Simulation summary

Langmuir–Hinshelwood step N<sub>2</sub>H<sub>4</sub>* + F* → NH<sub>2</sub>NH* + HF* on the (110) surface of Mo precovered with 7.1 F per nm², 1.12 nm² cell
functional: r2SCAN+rVV10//rev-vdW-DF2
remark: not checked against measurements; the layer rearranges into a higher form than its reference, and a lower one may exist; an adsorbed state may be short-lived
energy of reaction with all species adsorbed separately: 0.52 eV

TiB2 (space group P6/mmm), W on Ti's site
functional: PBEsol on r2SCAN geometries
remark: not checked against measurements; may not be converged with the cell's size
heat of solution of tungsten (references: bulk W and bulk Ti): 2.01 eV

MoCl(CO)<sub>2</sub> + Cl⁻ channel of DEA to gaseous MoCl<sub>2</sub>(CO)<sub>2</sub>
functional: B2GP-PLYP-D3(BJ)//ωB97X-D3(BJ)
remark: not checked against measurements; a ground state's spin is unsure
thermochemical threshold at 0 K: 0.56 eV

amorphous mixed oxide of indium, gallium and zinc in the atomic proportions 3:1:2, H atom (of a hydroxyl; nearest O at 0.977 and 1.90 Å; its O has Zn at 2.05 Å (which has 4 O), In at 2.39 Å (4 O), In at 2.64 Å (6 O)) at interstitial H (charge -1; as a hydroxyl; nearest metals Zn at 2.3 Å, Zn at 2.5 Å, In at 2.6 Å, In at 2.6 Å and In at 2.9 Å)
functional: r2SCAN
remark: such values missed their lab check, which had only other elements; a learned potential made the glass; it may ionize in a larger cell; metals trap two of the electrons, and in HSE06 such forms are almost never as stable as charge +1
²H NMR quadrupolar coupling parameter C_Q: 0.258 MHz
electric field gradient asymmetry parameter: 0.06

polar orthorhombic Hf<sub>0.5</sub>Zr<sub>0.5</sub>O<sub>2</sub> with Ce substituting for 6.25% of the cations, (111) film at -3% biaxial strain, one quasi-random Hf15Zr15Ce2O64 cell, single domain, axis 1 the long one and 3 along the polarization as counted from fluorite
functional: r2SCAN+rVV10
remark: not checked against measurements
stiffness matrix element C44: 91 GPa
stiffness matrix element C55: 97 GPa
stiffness matrix element C66: 136 GPa

aqueous reaction in which the HO<sub>2</sub>⁻ anion oxidizes the silicon–germanium bond of the SiGe model cluster Si(GeH<sub>3</sub>)(OH)<sub>2</sub>-GeH<sub>3</sub>, 3 further explicit waters, etchant at 1 mol/L, multistep oxidation
functional: LC-ωPBE-D3(BJ)/SMD//B3LYP-D4
remark: this method missed its lab check
G(reactant complex) − G(separated reactants) at 25 °C: -16.0 kJ/mol
activation free energy from the separated reactants to the first transition state (Si–O bond formation) at 25 °C: 23.9 kJ/mol
ΔG(INT) vs. separated reactants (adduct, 25 °C): 10.7 kJ/mol
ΔG(isolated reactants → TS2) at 25 °C (Ge-O formation, Si-Ge and O-O cleavage and H transfer in TS2): 37.9 kJ/mol
Gibbs energy ΔG of the post-reactive complex relative to the reactants at infinite separation (25 °C): -466.3 kJ/mol

rebonded SB steps on clean Si(001)-(2×1), reaction SiH3CH3(g) → SiH2CH3* + H* (dissociative adsorption) at the two atoms of the upper terrace's last dimer (bare Si and bare Si), 4.73 nm² cell
functional: transition-state theory on RPBE//r2SCAN+rVV10
remark: r2SCAN+rVV10 missed its lab check on barriers; the steps were kept buckled, though a level form with spins is lower in some methods
log10 of the number of barrier crossings per second per free site from the gas at 1 Torr, 400 °C: -0.7
log10 of the number of barrier crossings per second per free site from the gas at 1 Torr, 600 °C: -0.1
log10 of the number of barrier crossings per second per free site from the gas at 1 Torr, 800 °C: 0.4
log10 of the number of barrier crossings per second per free site from the gas at 1 Torr, 1000 °C: 0.7

Ru(0001)-p(2×2)-O (θ = 1/4, hcp sites), surface Ru atom (bonded to 9 Ru, and to O of the adsorbate; 1.2 Å below the adsorbate-free surface's top heavy atom) beside the adsorbed product of the step H2O → OH* + H* (H2O dissociates at a bond to H), coverage 0.99 per nm²
functional: r2SCAN+rVV10
remark: the product may have lower forms
shortest Ru–Ru bond length: 2.56 Å
largest bond length d(Ru–Ru): 2.74 Å
interatomic distance of the Ru-O bond (substrate to adsorbate): 2.08 Å

one Ag atom filling a single Si vacancy in the top atomic layer of the Si-terminated (011) facet of PtSi, axes b < a < c
functional: BEEF-vdW on rescaled rev-vdW-DF2 geometries
remark: the same calculation in rev-vdW-DF2 missed its lab check on pure metals; run without spin, though it may be magnetic
substitutional energy of Ag at the Si site (μ_Ag and μ_Si from the pure solids): 0.37 eV
segregation energy relative to the equivalent site 5.1 Å below the surface (negative if this site is favored): -0.81 eV

rearranged OH-terminated amorphous InGaZnO<sub>4</sub> with 6.9 OH/nm² replaced by F, removal of one surface atom as ZnF2(g), 1.16 nm² cell
functional: RPBE//r2SCAN+rVV10
remark: not checked against measurements; an upper bound; one patch of a glass that a learned potential made
E<sub>removal</sub> (easiest site found, any ligands from the surface): 2.33 eV

gas-phase reaction GaH2(tBu) → GaH2 + tBu
functional: ωB97M-V//PBE0-D3(BJ)
remark: not checked against measurements
bond dissociation enthalpy at 298 K: 264.4 kJ/mol
Gibbs free energy of reaction at 298 K and 1 bar: 217 kJ/mol
Gibbs free energy of reaction at 500 K and 1 bar: 184 kJ/mol
Gibbs free energy of reaction at 700 K and 1 bar: 152 kJ/mol

beta-silicon nitride (space group P6<sub>3</sub>/m, No. 176), substitutional Fe impurity at the Si site, charge -2, 4 unpaired electrons
functional: HSE06
remark: its small supercell probably lowers the symmetry
on-site force constant of Fe along the softest direction: 11.5 eV/Å²
intermediate principal on-site spring constant k<sub>mid</sub> of iron: 16.4 eV/Å²
Fe self-force constant along the stiffest principal axis: 20.3 eV/Å²